{"formula": "bare α-Al2O3(0001)", "case": "Sn atom (bonded to 3 Cl, and to 2 O of the surface) of intact adsorbed SnCl4, coverage 0.73 per nm²", "xc": "r2SCAN+rVV10", "remark": "partly dissociated, with a bond stretched by over 18%; at best metastable, as a reacted form is lower", "shortest bond length Sn-Cl [Å]": 2.35, "longest bond length Sn-Cl [Å]": 2.65, "shortest bond length Sn-O (to the surface) [Å]": 2.12, "longest bond length Sn-O (to the surface) [Å]": 2.15, "height above the adsorbate-free surface's top heavy atom [Å]": 1.6}